Simulation summary

compound	space group	case	method	result
Fe7Co8Sn	Pm-3m, No. 221	double counting: fixed, bands: pbesol, kelvin: 600	PBEsol+DMFT at 600 K with a fixed double counting, paramagnetic	E_g (DMFT, paramagnetic) 0.0 eV; largest long-lived local moment of the paramagnet along a single axis from dynamical mean-field theory 2.50 μB; largest equal-time local moment ⟨m_z²⟩^(1/2) from dynamical mean-field theory (DMFT) 2.73 μB
gallium monofluoride	P4/nmm, No. 129	-	r²SCAN+U	ρ_calc 4.59 g/cm³